Compound & System & Functional & Remark & Result \\
\hline
amorphous SiO2 with 4.1 OH per nm² & reaction O-[C4H12NSi]* + Zr(NMe2)4 → O-Zr(NMe2)3* + [C4H12NSi]NMe2 (Zr(NMe2)4 = tetrakis(dimethylamido)zirconium) at a full inhibitor layer of bis(dimethylamino)dimethylsilane (bound by SiMe2(NMe2)2 + H* → SiC4H12N* + C2H7N; 2.1 per nm²), 1.45 nm² cell, gas at 10 Pa & transition-state theory on HSE06-D3(BJ)//r²SCAN+rVV10 & not checked against measurements; an unconfirmed saddle; one patch of a glass that a learned potential made; the slab has a lower form; with estimated vibrations & decadic logarithm of the rate coefficient in s⁻¹ for reaction out of the adsorbed state at 250 °C -11.3 \\
a-HfO2 (6.7 OH/nm²) & reaction O-[C4H12NSi]* + Hf(NEtMe)4 → O-Hf(NEtMe)3* + [C4H12NSi]NEtMe (Hf(NEtMe)4 = tetrakis(ethylmethylamido)hafnium) at a full inhibitor layer of bis(dimethylamino)dimethylsilane (bound by SiMe2(NMe2)2 + H* → SiC4H12N* + C2H7N; 1.7 per nm²), less one molecule per cell,, 1.19 nm² cell, gas at 10 Pa & transition-state theory on ωB97M-V//r²SCAN+rVV10 & not checked against measurements; crowded by its periodic images; from a constrained structure, not a true saddle; one patch of a glass that a learned potential made; with estimated vibrations & decadic logarithm of the rate coefficient in s⁻¹ for reaction out of the adsorbed state at 250 °C -2.7 \\
a-Al2O3 (7.2 OH/nm²) & reaction Mo(CO)6 → Mo(CO)5* + CO at a full inhibitor layer of 2,2,6,6-tetramethyl-3,5-heptanedione (enol) (bound by Hthd + OH* → C11H19O2* + H2O; 1.8 per nm²), 1.11 nm² cell, gas at 10 Pa & transition-state theory on ωB97M-V//r²SCAN+rVV10 & not checked against measurements; a structure isn't fully relaxed; from a constrained structure, not a true saddle; one patch of a glass that a learned potential made; the slab has a lower form; with estimated vibrations & decadic logarithm of the rate coefficient in s⁻¹ for reaction out of the adsorbed state at 250 °C -32.9 \\
amorphous Si3N4 surface with 4.3 NH2 nm⁻² and 4.3 NH nm⁻² & reaction Ru(chd)(CO)3 → RuC9H8O3(NH2)* (in which the surface's Si-N bond parts, with what it took from the surface in brackets; Ru(chd)(CO)3 = tricarbonyl(1,3-cyclohexadiene)ruthenium) at a full inhibitor layer of butanal (bound by butanal → C4H8O*; 0.9 per nm²), 1.16 nm² cell, gas at 10 Pa & transition-state theory on ωB97M-V//r²SCAN+rVV10 & not checked against measurements; its edge-sharing tetrahedra may be unusually reactive; one patch of a glass that a learned potential made; the slab has a lower form; with estimated vibrations & decadic logarithm of the rate coefficient in s⁻¹ for reaction out of the adsorbed state at 250 °C -4.1 \\
clean (110) surface of tungsten & reaction HfCp(NMe2)3 → Hf(C5H5)(NMe2)2* + NMe2* (HfCp(NMe2)3 = (cyclopentadienyl)tris(dimethylamido)hafnium) at a full inhibitor layer of methanesulfonic acid (bound by MeSO3H → CH3SO3* + ½ H2; 6.1 per nm²), 1.48 nm² cell, gas at 10 Pa & transition-state theory on rev-vdW-DF2//r²SCAN+rVV10 & not checked against measurements; a surface atom is drawn up, over an unknown barrier; from a constrained structure, not a true saddle; its electronic state is in doubt; with estimated vibrations & decadic logarithm of the rate coefficient in s⁻¹ for reaction out of the adsorbed state at 250 °C -69.9 \\
bare Mo(110) & reaction [O]* + MoO2Cl2 → Cl* + [O]MoO2Cl* at a full inhibitor layer of acetic acid (bound by AcOH → C2H3O* + O* + ½ H2; 3.9 per nm²), 1.54 nm² cell, gas at 10 Pa & transition-state theory on rev-vdW-DF2//r²SCAN+rVV10 & not checked against measurements; an unconfirmed saddle; with estimated vibrations & decadic logarithm of the rate coefficient in s⁻¹ for reaction out of the adsorbed state at 400 °C 3.2 \\
clean (0001) surface of ruthenium & reaction [C2H3O2]* + MoO2Cl2 → Cl* + [C2H3O2]MoO2Cl* at a full inhibitor layer of acetic acid (bound by AcOH → C2H3O2* + ½ H2; 7.6 per nm²), 1.57 nm² cell, gas at 10 Pa & transition-state theory on optB88-vdW//r²SCAN+rVV10 & not checked against measurements; a lower path may exist; an unconfirmed saddle; the adsorbed precursor is ionized, so this holds only at about one per cell; with estimated vibrations & decadic logarithm of the rate coefficient in s⁻¹ for reaction out of the adsorbed state at 400 °C -0.9 \\
clean TiN(100) surface & reaction Mo(NMe2)4 → C8H23MoN4* + H* (by C-H scission, on the surface's metal atoms; Mo(NMe2)4 = tetrakis(dimethylamido)molybdenum) at a full inhibitor layer of butanethiol (bound by BuSH → C4H9S* + ½ H2; 5.6 per nm²), less one molecule per cell,, 1.78 nm² cell, gas at 10 Pa & transition-state theory on optB88-vdW//r²SCAN+rVV10 & not checked against measurements; from a constrained structure, not a true saddle; its electronic state is in doubt; the inhibitors move aside, over an unknown barrier; the reference layer relaxed to a lower form; with estimated vibrations & decadic logarithm of the rate coefficient in s⁻¹ for reaction out of the adsorbed state at 250 °C -30.3 \\
Cu2O(100) slab with 5.6 bridge-bonded OH per nm² (native Cu oxide model) & reaction Hf(OtBu)4 → Hf(OtBu)3* + OtBu* (with further changes of bonds; Hf(OtBu)4 = tetrakis(tert-butoxo)hafnium), 1.43 nm² cell, gas at 10 Pa & transition-state theory on HSE06-D3(BJ)//r²SCAN+rVV10 & r2SCAN+rVV10 missed its lab check on sticking probabilities; crowded by its periodic images; includes a rearrangement of the surface; with estimated vibrations & decadic logarithm of the rate coefficient in s⁻¹ for reaction out of the adsorbed state at 250 °C 7.4 \\
amorphous WO3 with 4.1 OH per nm² (a model of tungsten's native oxide) & reaction MoOCl4 → MoOCl3* + Cl*, 1.46 nm² cell, gas at 10 Pa & transition-state theory on rev-vdW-DF2//r²SCAN+rVV10 & this method missed its lab check on sticking probabilities; one patch of a glass that a learned potential made; with estimated vibrations & decadic logarithm of the rate coefficient in s⁻¹ for reaction out of the adsorbed state at 250 °C 6.2 \\
hydroxylated monoclinic ZrO2(-111), with 4.5 bridging OH per nm² & reaction O-H* + Ru(EtCp)2 → O-Ru(EtCp)* + EtCpH (Ru(EtCp)2 = bis(ethylcyclopentadienyl)ruthenium) at a full inhibitor layer of butylphosphonic acid (bound by BuPO3H2 + OH* → PC4H10O3* + H2O; 4.5 per nm²), 1.33 nm² cell, gas at 10 Pa & transition-state theory on optB88-vdW//r²SCAN+rVV10 & not checked against measurements; from a constrained structure, not a true saddle; the reference layer relaxed to a lower form; with estimated vibrations & decadic logarithm of the rate coefficient in s⁻¹ for reaction out of the adsorbed state at 250 °C -82.9 \\